With DFT-PBEsol, we obtain for site-exchange disorder in CuAl2 (copper dialuminide) (I4/mcm) (long-range order parameter 0.89, where 1 is ordered and 0 random) a shortest distance from Cu to the nearest Cu of 2.37 Å, a shortest distance from Cu to the nearest Al of 2.36 Å and a shortest distance from Al to the nearest Al of 2.63 Å.

Calculations on Cu20Si80 (amorphous) (melt-quenched) with DFT-PBEsol (remark: not fully relaxed; a learned potential made the glass) yield a shortest distance from Cu to the nearest Cu of 2.39 Å, a shortest distance from Cu to the nearest Si of 2.27 Å and a shortest distance from Si to the nearest Si of 2.27 Å.